Simulation summary

Formula; Symmetry; Functional; Remark; Harmonic average of the effective mass of holes over crystal directions [m_e]
orthorhombic Ca₃SeSiC₂; Cmmm, orthorhombic; GGA-PBEsol; doubtful; 0.652
tetragonal CuZn₂AlTe₄; I4̄2m, tetragonal; PBEsol+U; -; 0.293